Calculated properties

formula & system & functional & remark & result \\
\hline
underdense amorphous InGaZnO$_{4}$ of density 5.53 g/cm³ & O atom (bonded to 2 In, 1 Ga and 1 Zn at 2.02 to 2.13 Å), defect-free quenched configuration #6 & HSE06 on r2SCAN geometries & such values missed their lab check; a learned potential made the glass & quadrupole coupling C_Q of ¹⁷O -2.68 MHz \\
amorphous InGaO_x (In/Ga = 3/1) & O atom (bonded to 3 In; to 3 In and 1 Ga without the defect; 3.85 Å from the defect) at interstitial H (charge -1; as H on metal; nearest metals In at 1.9 Å, In at 2.0 Å, In at 3.2 Å, In at 3.4 Å and In at 3.5 Å) & r2SCAN meta-GGA & such values missed their lab check; a learned potential made the glass; usually not the lowest form at this charge; the sign means little, as η is near 1 & quadrupole coupling C_Q of ¹⁷O 3.62 MHz; field-gradient asymmetry η 0.97 \\